DFT results

We ran r2SCAN+SOC on a neutral native Al interstitial in In3AlP2Sb2 (space group Fmm2, no. 42) (32-atom cell, μ_i = μ_i(pure element)) (remark: doubtful: it includes the strain energy of another functional's geometry) and found that its E_f is 2.35 eV.
When a sheet of PuI3 (space group Cmcm) (2 layers) is calculated with LDA+U, the net magnetic moment μ is 1.25 μ_B/atom.
We ran r2SCAN meta-GGA on the (110) surface of Co4Ga3Ge (space group P4/mmm) (10.0 Å film) (remark: doubtful) and found that its surface energy γ is 1.35 J m-2.
When the (100) surface of TlInF3 (space group I4/mmm) (8.6 Å film) is calculated with HSE06 hybrid DFT, the E_vac − E_VBM is 6.09 eV.